First-principles data

When Si DB with N_2O backbonding near the Si2N2O/Si(001) interface (3.5 Å into the amorphous Si2N2O from interface 1, total charge +1, reaction: among the atoms of Si-H + H on an anion, a step that breaks O-H and forms H-H) is calculated with r2SCAN (remark: one path at one site in one model; the H2 is bound to the site; the end was held apart, and is no minimum; not checked against measurements), the energy of the final state relative to the neutral dangling bond alone, H2 in the gas and a hole at the valence edge of Si is 0.38 eV. We ran r2SCAN on a Si DB backed by three Si atoms near the Si(001)/Al2O3 interface (0.9 Å into the Si from interface 1, the upper (001) face of Si against Al2O3, total charge +1, reaction: Si-H + H on an anion → bare Si + H2) (remark: one path at one site in one model; the end is hardly a minimum; the same calculation in HSE06 missed its lab check) and found that its energy of the final state relative to the neutral dangling bond alone, H2 in the gas and a hole at the valence edge of Si is 0.48 eV. We ran HISS on an N dangling bond (backed by two Si) near the interface of Si3N4 on Si(001) (0.0 Å into the Si from interface 2, total charge +1, reaction: among the atoms of N-H + H in a bond of the channel, a step that breaks Si-H and Si-H and forms Si-Si and N-H) (remark: one path at one site in one model; the same calculation in HSE06 missed its lab check) and found that its energy of the final state relative to the neutral dangling bond alone, H2 in the gas and a hole at the valence edge of Si is -4.46 eV.